Relaxed structures from a DFT study of N on Si's site at the Si core of the basal 90° Shockley partial in SiC (P63mc)

They can include metastable forms and reference structures, such as a clean host or a free molecule. Learned potentials proposed many of the starting structures, and made any amorphous part.

The defect in the dipole's cell (C448NSi447, charge +1), relaxed in r2SCAN:
896
Lattice="19.5304 -20.1947 -1.4829 17.7455 20.1947 1.5496 0 0 12.3107" pbc="T T T"
C 7.014 -2.979 -0.084
Si 5.335 -2.252 -0.101
C 19.096 -17.967 -0.019
Si 20.895 -17.342 -0.025
C 15.684 -15.424 0.002
C 20.977 -15.446 -0.004
Si 17.458 -14.798 0.003
Si 22.771 -14.822 0
C 17.497 -12.904 0.019
C 22.812 -12.914 0.023
Si 15.734 -12.274 0.023
Si 21.04 -12.279 0.023
Si 26.386 -12.313 0.045
C 10.427 -10.419 0.03
C 15.736 -10.395 0.037
C 21.055 -10.38 0.038
Si 13.963 -9.781 0.038
Si 19.276 -9.75 0.041
Si 24.621 -9.739 0.046
C 8.65 -7.954 0.007
Si 10.423 -7.359 0.039
C 31.83 -5.33 0.043
Si 6.938 -4.852 -0.032
Si 28.202 -4.59 0.044
C 33.755 -2.82 0.013
C 22.684 -2.718 0.038
C 28.201 -2.614 0.021
Si 31.996 -2.162 0.008
C 26.399 -10.393 0.051
C 13.945 -7.902 0.052
C 19.263 -7.848 0.055
C 24.622 -7.816 0.057
C 29.983 -7.839 0.06
Si 15.701 -7.258 0.059
Si 21.037 -7.21 0.057
Si 26.407 -7.172 0.059
C 10.417 -5.511 0.061
C 15.653 -5.373 0.079
C 20.996 -5.307 0.068
C 26.398 -5.241 0.07
Si 12.143 -4.821 0.082
Si 17.4 -4.723 0.079
Si 22.769 -4.649 0.054
C 12.088 -2.936 0.127
C 17.286 -2.83 0.097
Si 15.485 -2.218 0.113
Si 20.828 -2.164 0.07
Si 26.266 -2.076 0.12
C 15.255 -0.333 0.139
C 20.638 -0.283 0.067
Si 18.788 0.335 0.089
Si 10.323 -2.409 0.154
Si 13.425 0.278 0.19
C 25.871 -0.23 0.263
C 9.898 -0.575 0.449
C 8.31 -0.559 1.1
Si 7.893 -2.392 1.441
C 2.927 -0.315 1.421
C 29.649 -0.2 1.385
Si 4.756 0.295 1.37
C 4.932 2.186 1.434
Si 6.773 2.769 1.439
Si 18.238 -17.331 1.524
C 23.65 -15.467 1.534
C 18.321 -15.439 1.539
Si 14.826 -14.779 1.544
Si 20.104 -14.807 1.539
Si 7.769 -7.351 1.54
C 7.783 -5.496 1.522
C 4.439 -2.874 1.45
Si 2.715 -2.212 1.457
Si 34.68 -2.188 1.545
Si 29.23 -2.058 1.53
C 34.882 -0.293 1.521
Si 36.683 0.335 1.52
Si 31.431 0.382 1.476
C 31.586 2.272 1.533
Si 33.359 2.882 1.537
C 6.814 4.678 1.494
Si 10.433 10.429 1.546
C 15.804 12.308 1.533
C 21.102 12.285 1.535
Si 17.588 12.932 1.53
Si 22.874 12.889 1.536
Si 12.251 12.963 1.536
C 17.649 14.825 1.511
C 22.912 14.765 1.513
Si 14.114 15.478 1.515
Si 19.439 15.454 1.505
C 19.557 17.351 1.475
Si 17.814 17.996 1.48
C 14.852 -12.896 1.559
C 20.148 -12.906 1.558
C 25.484 -12.941 1.577
Si 13.088 -12.275 1.562
Si 18.38 -12.278 1.561
Si 23.71 -12.288 1.568
C 13.086 -10.409 1.575
C 18.39 -10.387 1.576
C 23.726 -10.379 1.581
Si 11.312 -9.811 1.572
Si 16.615 -9.762 1.58
Si 21.944 -9.743 1.581
Si 27.292 -9.745 1.592
C 11.304 -7.949 1.579
C 16.595 -7.871 1.595
C 21.935 -7.834 1.594
C 27.3 -7.813 1.598
Si 13.057 -7.301 1.594
Si 18.36 -7.234 1.597
Si 23.712 -7.191 1.595
Si 29.088 -7.178 1.593
C 13.025 -5.426 1.617
C 18.311 -5.344 1.612
C 23.676 -5.281 1.603
C 29.105 -5.242 1.586
Si 9.546 -4.919 1.601
Si 14.758 -4.752 1.622
Si 20.071 -4.697 1.61
Si 30.938 -4.669 1.575
Si 25.461 -4.634 1.62
C 19.963 -2.801 1.614
C 31.014 -2.768 1.551
Si 18.142 -2.195 1.628
Si 23.517 -2.128 1.62
C 17.94 -0.31 1.633
C 23.247 -0.251 1.619
Si 21.436 0.356 1.629
C 10.505 2.084 1.645
C 15.932 2.204 1.636
C 21.241 2.241 1.618
C 26.422 2.388 1.646
Si 12.297 2.768 1.641
Si 17.689 2.843 1.622
Si 22.975 2.887 1.621
Si 28.164 3.024 1.557
C 12.231 4.671 1.599
C 17.607 4.73 1.598
C 22.913 4.766 1.599
C 28.171 4.869 1.562
Si 8.621 5.287 1.559
Si 14.013 5.331 1.596
Si 19.369 5.373 1.594
Si 24.655 5.437 1.601
Si 29.944 5.451 1.558
C 8.632 7.219 1.554
C 13.989 7.238 1.574
C 19.335 7.263 1.576
C 24.638 7.302 1.583
C 29.95 7.318 1.571
Si 12.201 7.861 1.567
Si 17.554 7.883 1.573
Si 22.865 7.897 1.576
Si 28.177 7.92 1.574
C 12.208 9.773 1.551
C 17.55 9.773 1.555
C 22.855 9.767 1.561
Si 15.776 10.407 1.551
Si 21.088 10.401 1.555
Si 26.396 10.379 1.569
C 9.561 -3.089 1.664
C 14.658 -2.859 1.651
C 25.374 -2.733 1.65
Si 12.871 -2.262 1.675
Si 16.112 0.312 1.66
C 12.579 -0.379 1.756
Si 10.704 0.184 1.888
Si 26.631 0.544 1.885
Si 7.491 0.207 2.748
C 5.619 -0.358 2.879
Si 28.828 0.543 2.86
Si 6.938 -4.853 3.046
C 7.014 -2.979 2.993
Si 5.335 -2.252 2.977
C 32.234 -0.267 3.031
Si 2.069 0.324 2.971
C 7.681 2.106 2.968
C 2.233 2.216 2.992
Si 4.05 2.829 2.982
Si 5.925 5.335 3.035
C 20.293 14.809 3.048
Si 22.074 15.424 3.043
Si 16.786 15.465 3.048
C 16.903 17.362 3.027
C 19.092 -17.968 3.061
Si 20.893 -17.343 3.053
C 15.676 -15.428 3.081
C 20.976 -15.447 3.075
Si 17.453 -14.801 3.081
Si 22.77 -14.822 3.078
C 17.494 -12.906 3.097
C 22.811 -12.915 3.101
Si 15.731 -12.278 3.101
Si 21.039 -12.279 3.101
Si 26.385 -12.311 3.123
C 10.426 -10.424 3.109
C 15.736 -10.397 3.116
C 21.054 -10.381 3.117
C 26.398 -10.39 3.128
Si 13.962 -9.783 3.118
Si 19.274 -9.752 3.119
Si 24.619 -9.737 3.124
C 8.65 -7.955 3.085
C 13.946 -7.903 3.131
C 19.258 -7.853 3.134
C 24.617 -7.813 3.135
C 29.978 -7.83 3.132
Si 10.423 -7.36 3.117
Si 15.702 -7.258 3.137
Si 21.029 -7.217 3.136
Si 26.404 -7.172 3.14
C 10.417 -5.511 3.139
C 20.981 -5.32 3.149
C 31.822 -5.323 3.115
Si 28.189 -4.58 3.119
C 33.742 -2.815 3.086
C 28.177 -2.603 3.095
Si 31.976 -2.157 3.08
Si 34.033 0.347 3.056
C 34.196 2.238 3.075
C 28.994 2.389 3.079
Si 9.54 2.692 3.136
Si 30.758 2.939 3.075
C 9.522 4.626 3.116
C 14.929 4.71 3.139
C 20.265 4.746 3.135
C 25.536 4.832 3.142
C 30.803 4.811 3.092
Si 11.314 5.295 3.128
Si 16.701 5.357 3.133
Si 22.017 5.393 3.131
Si 27.293 5.465 3.109
C 11.307 7.218 3.108
C 16.668 7.254 3.114
C 21.99 7.273 3.117
C 27.29 7.323 3.112
Si 9.527 7.863 3.094
Si 14.881 7.872 3.11
Si 20.214 7.891 3.113
Si 25.516 7.914 3.118
C 9.536 9.786 3.084
C 14.883 9.771 3.093
C 20.207 9.771 3.096
C 25.509 9.772 3.109
Si 13.107 10.411 3.088
Si 18.437 10.407 3.091
Si 23.737 10.387 3.099
C 13.133 12.322 3.076
C 18.46 12.301 3.072
C 23.741 12.259 3.08
Si 14.926 12.941 3.071
Si 20.237 12.921 3.07
C 14.985 14.837 3.056
C 15.655 -5.372 3.156
C 26.391 -5.248 3.154
Si 12.143 -4.821 3.159
Si 17.404 -4.721 3.156
Si 22.75 -4.672 3.151
C 12.088 -2.936 3.204
C 17.295 -2.828 3.171
C 22.639 -2.772 3.162
Si 10.323 -2.409 3.231
Si 15.491 -2.217 3.188
Si 20.806 -2.171 3.163
Si 26.236 -2.071 3.205
C 15.264 -0.333 3.212
C 20.581 -0.289 3.164
Si 18.77 0.332 3.173
Si 24.04 0.389 3.218
C 13.24 2.17 3.191
C 18.595 2.222 3.161
C 23.851 2.272 3.166
Si 15.011 2.819 3.171
Si 20.339 2.863 3.152
Si 25.556 2.975 3.177
Si 13.429 0.278 3.265
C 25.824 -0.216 3.382
C 9.898 -0.576 3.526
C 8.31 -0.559 4.177
C 29.59 -0.2 4.449
Si 4.758 0.294 4.448
C 4.44 -2.874 4.528
Si 7.893 -2.392 4.519
Si 2.716 -2.212 4.535
C 2.93 -0.316 4.498
Si 31.386 0.381 4.549
C 4.933 2.186 4.511
Si 6.773 2.769 4.517
C 18.001 19.894 4.541
Si 18.229 -17.334 4.602
C 23.651 -15.468 4.612
C 18.316 -15.441 4.617
Si 14.816 -14.787 4.623
Si 20.102 -14.809 4.617
C 14.847 -12.903 4.637
C 20.146 -12.908 4.636
Si 13.082 -12.285 4.642
Si 18.378 -12.28 4.64
Si 23.71 -12.289 4.645
Si 7.769 -7.352 4.617
C 7.783 -5.496 4.599
Si 30.932 -4.668 4.649
C 31 -2.766 4.625
Si 34.672 -2.187 4.62
Si 29.21 -2.062 4.602
C 34.862 -0.292 4.603
Si 36.674 0.334 4.6
C 31.565 2.267 4.61
Si 33.344 2.878 4.614
Si 28.147 3.01 4.633
C 6.814 4.678 4.572
C 28.165 4.855 4.64
Si 8.621 5.287 4.637
Si 29.937 5.442 4.635
C 8.631 7.219 4.631
C 29.947 7.31 4.648
Si 12.201 7.862 4.645
C 12.207 9.774 4.628
C 17.55 9.773 4.633
C 22.855 9.767 4.64
Si 10.431 10.434 4.621
Si 15.777 10.407 4.628
Si 21.088 10.401 4.632
Si 26.397 10.377 4.647
C 15.805 12.308 4.612
C 21.102 12.285 4.613
Si 17.588 12.933 4.608
Si 22.874 12.888 4.614
Si 12.248 12.968 4.61
C 17.65 14.825 4.59
C 22.912 14.764 4.591
Si 14.108 15.481 4.59
Si 19.44 15.454 4.583
C 19.558 17.351 4.554
Si 17.815 17.997 4.56
C 25.484 -12.941 4.654
C 13.085 -10.416 4.653
C 18.39 -10.389 4.655
C 23.726 -10.379 4.659
Si 11.312 -9.813 4.65
Si 16.614 -9.764 4.658
Si 21.944 -9.744 4.659
Si 27.292 -9.746 4.671
C 11.305 -7.951 4.657
C 16.595 -7.872 4.674
C 21.934 -7.835 4.673
C 27.299 -7.813 4.677
Si 13.057 -7.301 4.671
Si 18.359 -7.235 4.676
Si 23.71 -7.193 4.678
Si 29.086 -7.177 4.668
C 13.025 -5.426 4.694
C 18.308 -5.345 4.693
C 23.672 -5.284 4.695
C 29.1 -5.24 4.659
Si 9.546 -4.919 4.679
Si 14.759 -4.752 4.699
Si 20.068 -4.699 4.694
Si 25.455 -4.638 4.703
C 9.561 -3.089 4.741
C 14.66 -2.858 4.726
C 19.956 -2.803 4.71
C 25.356 -2.734 4.74
Si 18.136 -2.194 4.714
Si 23.493 -2.137 4.717
C 17.927 -0.309 4.721
C 23.174 -0.264 4.74
Si 16.106 0.312 4.742
Si 21.386 0.357 4.714
C 10.506 2.084 4.722
C 15.929 2.204 4.713
C 21.225 2.244 4.696
C 26.402 2.39 4.73
Si 12.298 2.768 4.718
Si 17.686 2.844 4.697
Si 22.955 2.898 4.685
C 12.232 4.671 4.676
C 17.606 4.731 4.676
C 22.906 4.772 4.675
Si 14.014 5.331 4.673
Si 19.366 5.375 4.669
Si 24.651 5.435 4.675
C 13.989 7.239 4.652
C 19.335 7.264 4.654
C 24.638 7.3 4.661
Si 17.553 7.884 4.65
Si 22.864 7.898 4.655
Si 28.175 7.913 4.653
Si 12.872 -2.261 4.751
C 12.58 -0.379 4.831
Si 10.705 0.185 4.964
Si 26.568 0.55 5
Si 7.491 0.207 5.826
Si 28.759 0.519 5.943
C 5.62 -0.359 5.957
Si 2.07 0.323 6.046
C 7.681 2.106 6.045
C 19.092 -17.97 6.135
Si 20.893 -17.343 6.129
Si 6.938 -4.852 6.123
C 7.014 -2.979 6.071
Si 5.336 -2.253 6.054
C 32.179 -0.268 6.117
Si 34.005 0.346 6.138
C 2.234 2.215 6.068
Si 4.05 2.829 6.059
Si 5.925 5.335 6.112
C 13.133 12.324 6.15
Si 14.925 12.942 6.147
Si 20.237 12.921 6.148
C 14.983 14.839 6.13
C 20.293 14.809 6.126
Si 22.074 15.424 6.121
Si 16.784 15.466 6.125
C 16.897 17.364 6.103
C 15.669 -15.435 6.158
C 20.976 -15.448 6.151
Si 17.449 -14.804 6.159
Si 22.77 -14.823 6.155
C 17.491 -12.909 6.175
C 22.811 -12.915 6.178
Si 15.727 -12.283 6.178
Si 21.039 -12.28 6.178
Si 26.386 -12.313 6.2
C 10.426 -10.428 6.186
C 15.734 -10.401 6.193
C 21.054 -10.381 6.195
C 26.398 -10.393 6.205
Si 13.962 -9.784 6.193
Si 19.275 -9.752 6.197
Si 24.62 -9.741 6.202
C 8.65 -7.957 6.162
C 13.945 -7.904 6.208
C 19.261 -7.851 6.212
C 24.62 -7.818 6.213
C 29.982 -7.839 6.202
Si 10.423 -7.36 6.194
Si 15.701 -7.258 6.214
Si 21.033 -7.213 6.215
Si 26.404 -7.174 6.221
C 10.417 -5.511 6.216
C 15.652 -5.373 6.234
C 20.989 -5.312 6.232
C 31.823 -5.325 6.187
C 26.39 -5.244 6.237
Si 12.143 -4.821 6.236
Si 17.4 -4.722 6.235
Si 22.759 -4.657 6.249
Si 28.188 -4.59 6.197
C 33.737 -2.812 6.161
C 28.168 -2.611 6.175
Si 31.967 -2.16 6.153
C 18.585 2.223 6.24
C 34.182 2.235 6.153
C 23.82 2.285 6.231
C 28.968 2.361 6.158
Si 9.54 2.692 6.214
Si 15.01 2.82 6.249
Si 20.324 2.87 6.227
Si 30.734 2.926 6.154
Si 25.527 2.976 6.249
C 9.523 4.626 6.193
C 14.929 4.711 6.217
C 20.26 4.749 6.213
C 25.526 4.827 6.224
C 30.789 4.798 6.171
Si 11.315 5.295 6.206
Si 16.7 5.358 6.211
Si 22.013 5.391 6.21
Si 27.289 5.444 6.191
C 11.307 7.218 6.185
C 16.667 7.254 6.192
C 21.99 7.271 6.197
C 27.289 7.306 6.192
Si 9.527 7.863 6.17
Si 14.88 7.873 6.188
Si 20.213 7.89 6.191
Si 25.516 7.906 6.197
C 9.535 9.786 6.159
C 14.883 9.771 6.17
C 20.207 9.771 6.174
C 25.51 9.766 6.188
Si 13.106 10.412 6.164
Si 18.437 10.407 6.169
Si 23.738 10.386 6.177
C 18.461 12.301 6.15
C 23.742 12.258 6.158
C 12.088 -2.935 6.281
C 17.286 -2.828 6.251
C 22.656 -2.733 6.286
Si 10.324 -2.409 6.308
Si 15.486 -2.217 6.267
Si 20.804 -2.165 6.258
Si 26.218 -2.075 6.289
C 15.257 -0.332 6.291
C 20.576 -0.285 6.266
Si 13.426 0.279 6.343
Si 18.758 0.334 6.262
Si 23.941 0.409 6.285
C 13.239 2.17 6.269
C 25.696 -0.225 6.475
C 9.899 -0.575 6.603
C 8.311 -0.559 7.255
Si 4.758 0.294 7.525
C 4.439 -2.874 7.605
Si 7.893 -2.392 7.596
Si 2.716 -2.212 7.611
C 2.929 -0.316 7.575
C 29.449 -0.21 7.581
Si 31.333 0.379 7.645
C 4.933 2.186 7.589
Si 6.773 2.769 7.594
C 6.815 4.678 7.649
C 19.557 17.351 7.63
Si 17.813 17.996 7.635
C 18.002 19.893 7.615
Si 18.233 -17.334 7.676
C 23.651 -15.468 7.689
C 18.318 -15.441 7.692
Si 14.81 -14.796 7.7
Si 20.103 -14.809 7.693
C 14.843 -12.909 7.714
C 20.147 -12.908 7.713
C 25.485 -12.942 7.732
Si 13.081 -12.284 7.715
Si 18.379 -12.28 7.715
Si 23.71 -12.29 7.722
C 13.085 -10.416 7.727
C 18.39 -10.388 7.731
C 23.727 -10.381 7.737
Si 11.312 -9.813 7.725
Si 16.614 -9.764 7.733
Si 27.293 -9.751 7.747
Si 21.946 -9.743 7.736
C 11.305 -7.951 7.734
C 16.594 -7.873 7.75
Si 7.769 -7.352 7.695
Si 13.057 -7.301 7.748
Si 29.093 -7.194 7.738
C 7.783 -5.496 7.677
C 29.116 -5.272 7.722
Si 30.939 -4.677 7.723
C 31.012 -2.769 7.696
Si 34.672 -2.188 7.694
Si 29.221 -2.103 7.683
C 34.868 -0.294 7.667
Si 36.676 0.333 7.671
C 31.543 2.259 7.691
Si 28.117 2.928 7.728
Si 33.333 2.872 7.693
C 28.143 4.797 7.725
Si 8.622 5.286 7.714
Si 19.364 5.377 7.75
Si 29.919 5.415 7.716
C 8.632 7.219 7.708
C 13.989 7.238 7.729
C 19.333 7.265 7.732
C 24.635 7.293 7.74
C 29.937 7.291 7.727
Si 12.201 7.861 7.722
Si 17.552 7.884 7.728
Si 22.863 7.897 7.734
Si 28.171 7.908 7.73
C 12.208 9.773 7.705
C 17.55 9.773 7.711
C 22.855 9.766 7.718
Si 10.432 10.429 7.696
Si 15.776 10.407 7.706
Si 21.088 10.4 7.71
Si 26.397 10.376 7.725
C 15.804 12.309 7.688
C 21.102 12.285 7.691
Si 17.588 12.933 7.685
Si 22.874 12.888 7.692
Si 12.249 12.966 7.685
C 17.649 14.825 7.666
C 22.912 14.764 7.668
Si 14.107 15.482 7.665
Si 19.439 15.454 7.66
C 21.939 -7.833 7.751
C 27.303 -7.822 7.752
Si 18.358 -7.236 7.753
Si 23.72 -7.193 7.755
C 13.024 -5.426 7.771
C 18.305 -5.346 7.77
C 23.692 -5.281 7.773
Si 9.546 -4.919 7.756
Si 14.757 -4.752 7.777
Si 20.063 -4.7 7.772
Si 25.477 -4.624 7.799
C 9.561 -3.089 7.819
C 14.657 -2.858 7.805
C 19.943 -2.806 7.788
Si 12.87 -2.261 7.829
Si 18.127 -2.194 7.793
Si 23.531 -2.083 7.848
C 17.915 -0.309 7.804
Si 16.099 0.312 7.822
Si 21.362 0.381 7.823
C 10.505 2.084 7.8
C 15.927 2.204 7.793
C 21.2 2.256 7.774
C 26.34 2.32 7.817
Si 12.298 2.768 7.796
Si 17.683 2.845 7.778
Si 22.929 2.891 7.756
C 12.232 4.671 7.754
C 17.604 4.732 7.755
C 22.903 4.763 7.761
Si 14.014 5.331 7.751
Si 24.646 5.428 7.757
C 25.422 -2.688 7.871
C 12.578 -0.378 7.91
C 23.187 -0.133 7.95
Si 10.704 0.185 8.043
Si 25.99 0.545 8.134
Si 7.491 0.207 8.903
C 5.619 -0.359 9.035
C 7.014 -2.979 9.148
Si 5.335 -2.252 9.132
Si 2.07 0.323 9.123
C 7.681 2.106 9.123
C 2.234 2.215 9.145
Si 4.05 2.829 9.136
C 19.094 -17.969 9.211
Si 20.894 -17.343 9.206
C 15.678 -15.43 9.234
C 20.977 -15.447 9.228
Si 17.454 -14.801 9.234
Si 22.771 -14.823 9.232
C 8.65 -7.955 9.24
Si 6.938 -4.852 9.201
C 33.744 -2.817 9.239
Si 31.979 -2.165 9.232
C 32.215 -0.273 9.17
Si 34.023 0.344 9.199
Si 28.758 0.407 9.194
N 23.938 0.569 9.164
C 34.189 2.234 9.224
Si 30.718 2.896 9.24
Si 5.925 5.334 9.19
Si 9.528 7.862 9.248
C 9.538 9.785 9.237
C 14.883 9.771 9.247
Si 13.106 10.411 9.241
Si 18.437 10.407 9.246
C 13.132 12.322 9.226
C 18.46 12.301 9.227
C 23.742 12.258 9.236
Si 14.924 12.942 9.224
Si 20.237 12.921 9.225
C 14.982 14.839 9.206
C 20.293 14.809 9.203
Si 22.074 15.424 9.198
Si 16.784 15.465 9.201
C 16.898 17.363 9.179
C 17.494 -12.906 9.251
C 22.812 -12.915 9.256
Si 15.73 -12.279 9.253
Si 21.04 -12.279 9.255
Si 26.386 -12.314 9.278
C 10.426 -10.425 9.26
C 15.735 -10.398 9.268
C 21.055 -10.379 9.272
C 26.4 -10.394 9.283
Si 13.962 -9.783 9.269
Si 19.275 -9.752 9.273
Si 24.622 -9.742 9.279
C 13.945 -7.904 9.284
C 19.26 -7.853 9.289
C 24.625 -7.82 9.29
C 29.981 -7.837 9.285
Si 10.423 -7.36 9.272
Si 15.7 -7.258 9.291
Si 21.032 -7.216 9.292
Si 26.413 -7.183 9.295
C 10.416 -5.511 9.294
C 15.651 -5.373 9.312
C 20.985 -5.319 9.306
C 26.42 -5.262 9.308
C 31.825 -5.329 9.266
Si 12.143 -4.821 9.314
Si 17.398 -4.723 9.313
Si 22.756 -4.671 9.308
Si 28.245 -4.647 9.278
C 17.283 -2.829 9.331
C 22.638 -2.774 9.323
C 28.309 -2.744 9.261
Si 15.483 -2.217 9.346
Si 20.797 -2.171 9.325
C 20.551 -0.29 9.339
Si 18.749 0.334 9.344
C 13.239 2.17 9.347
C 18.586 2.224 9.321
C 23.794 2.164 9.285
C 28.934 2.289 9.26
Si 9.54 2.692 9.292
Si 15.009 2.82 9.329
Si 20.324 2.877 9.313
C 9.523 4.626 9.271
C 14.929 4.711 9.296
C 20.259 4.753 9.294
C 25.513 4.805 9.304
C 30.778 4.778 9.252
Si 11.315 5.295 9.284
Si 16.699 5.358 9.29
Si 22.013 5.389 9.292
Si 27.283 5.439 9.266
C 11.308 7.218 9.263
C 16.667 7.255 9.27
C 21.989 7.27 9.275
C 27.283 7.302 9.266
Si 14.88 7.873 9.266
Si 20.213 7.889 9.27
Si 25.513 7.908 9.274
C 20.207 9.77 9.252
C 25.51 9.767 9.264
Si 23.737 10.386 9.254
C 12.088 -2.935 9.359
Si 10.323 -2.409 9.386
Si 26.516 -2.107 9.362
C 15.255 -0.332 9.373
Si 13.424 0.278 9.423
Si 25.525 2.951 9.365
C 26.925 -0.232 9.471
C 9.898 -0.575 9.681
C 8.31 -0.559 10.333
C 23.377 -0.148 10.645
Si 4.757 0.295 10.602
C 4.439 -2.874 10.683
Si 7.893 -2.392 10.674
Si 2.715 -2.212 10.689
C 2.928 -0.316 10.652
C 34.874 -0.293 10.742
C 29.676 -0.242 10.665
Si 36.68 0.334 10.747
Si 31.434 0.368 10.724
C 4.933 2.186 10.666
Si 6.773 2.769 10.672
C 6.815 4.678 10.727
C 17.649 14.825 10.744
C 22.912 14.764 10.746
Si 14.11 15.479 10.744
Si 19.439 15.454 10.737
C 19.557 17.351 10.708
Si 17.814 17.996 10.712
C 18.002 19.893 10.689
Si 18.239 -17.331 10.754
C 23.651 -15.467 10.767
C 18.321 -15.438 10.77
Si 14.831 -14.774 10.777
Si 20.105 -14.807 10.771
C 14.854 -12.893 10.792
C 20.148 -12.906 10.79
C 25.485 -12.942 10.81
Si 13.088 -12.276 10.794
Si 18.38 -12.278 10.793
Si 23.71 -12.289 10.8
C 13.086 -10.41 10.805
C 18.39 -10.387 10.809
C 23.727 -10.38 10.814
Si 11.312 -9.811 10.803
Si 16.614 -9.763 10.811
Si 21.947 -9.742 10.814
Si 27.293 -9.75 10.827
C 11.304 -7.95 10.811
C 16.595 -7.872 10.827
C 21.941 -7.831 10.827
C 27.305 -7.822 10.833
Si 7.769 -7.351 10.772
Si 13.057 -7.301 10.825
Si 18.359 -7.235 10.83
Si 23.722 -7.191 10.83
Si 29.096 -7.194 10.832
C 7.783 -5.496 10.754
C 13.024 -5.426 10.849
C 18.307 -5.346 10.847
C 23.698 -5.278 10.836
C 29.124 -5.274 10.83
Si 9.546 -4.919 10.834
Si 20.065 -4.699 10.847
Si 30.952 -4.686 10.812
Si 25.487 -4.62 10.837
C 31.045 -2.789 10.795
C 25.448 -2.685 10.838
Si 34.677 -2.189 10.774
Si 23.586 -2.086 10.779
Si 29.277 -2.105 10.785
Si 21.453 0.377 10.815
C 21.22 2.247 10.849
C 31.573 2.26 10.766
Si 33.35 2.877 10.767
Si 28.151 3.009 10.805
C 12.231 4.671 10.832
C 17.605 4.732 10.834
C 22.915 4.744 10.82
C 28.164 4.854 10.797
Si 8.622 5.286 10.792
Si 14.013 5.331 10.829
Si 19.365 5.376 10.831
Si 24.649 5.43 10.839
Si 29.937 5.44 10.794
C 8.633 7.219 10.786
C 13.989 7.238 10.807
C 19.333 7.264 10.811
C 24.636 7.296 10.815
C 29.946 7.309 10.804
Si 12.201 7.861 10.8
Si 17.552 7.884 10.807
Si 22.864 7.898 10.81
Si 28.173 7.912 10.804
C 12.208 9.773 10.783
C 17.55 9.773 10.788
C 22.855 9.767 10.795
Si 10.433 10.429 10.776
Si 15.776 10.407 10.783
Si 21.088 10.4 10.788
Si 26.397 10.377 10.802
C 15.803 12.309 10.766
C 21.102 12.285 10.768
Si 17.587 12.932 10.763
Si 22.874 12.889 10.769
Si 12.25 12.963 10.763
Si 14.757 -4.752 10.855
C 9.561 -3.089 10.897
C 14.656 -2.859 10.884
C 19.946 -2.806 10.861
Si 12.87 -2.261 10.908
Si 18.13 -2.196 10.869
C 17.918 -0.311 10.883
Si 16.101 0.312 10.903
C 10.505 2.084 10.878
C 15.929 2.204 10.872
C 26.409 2.37 10.894
Si 12.297 2.768 10.874
Si 17.686 2.845 10.858
Si 22.952 2.858 10.854
C 12.577 -0.379 10.989
Si 10.703 0.184 11.121
Si 26.774 0.565 11.18
Si 7.49 0.207 11.981
C 5.618 -0.358 12.113
Si 28.898 0.563 12.149
Si 2.07 0.324 12.201
C 7.68 2.106 12.201
C 2.234 2.216 12.223
Si 4.05 2.829 12.214
C 32.26 -0.274 12.265
Si 34.046 0.346 12.287
C 34.199 2.237 12.303
C 29.026 2.414 12.322
Si 30.776 2.953 12.314
C 9.523 4.626 12.349
C 30.811 4.821 12.326
Si 5.925 5.335 12.268
Si 27.294 5.466 12.343
C 11.308 7.218 12.341
C 16.667 7.254 12.348
C 21.993 7.264 12.348
C 27.29 7.323 12.344
Si 9.528 7.862 12.326
Si 14.88 7.873 12.344
Si 20.215 7.887 12.346
C 9.538 9.785 12.317
C 14.883 9.771 12.325
C 20.208 9.769 12.33
C 25.509 9.771 12.341
Si 13.106 10.411 12.32
Si 18.438 10.406 12.324
Si 23.737 10.388 12.332
C 13.132 12.323 12.306
C 18.46 12.301 12.305
C 23.741 12.259 12.313
Si 14.925 12.941 12.302
Si 20.237 12.921 12.303
C 14.983 14.837 12.286
C 20.293 14.809 12.281
Si 22.074 15.424 12.276
Si 16.785 15.465 12.28
C 16.901 17.363 12.257
Si 24.108 0.412 12.382
C 13.24 2.17 12.425
C 18.597 2.222 12.396
C 23.859 2.279 12.393
Si 9.539 2.691 12.369
Si 15.01 2.82 12.406
Si 20.339 2.862 12.393
Si 25.56 2.982 12.421
C 14.929 4.711 12.373
C 20.266 4.744 12.369
C 25.537 4.835 12.377
Si 11.315 5.295 12.362
Si 16.7 5.358 12.368
Si 22.021 5.379 12.366
Si 25.516 7.913 12.351
C 18.002 19.893 13.769
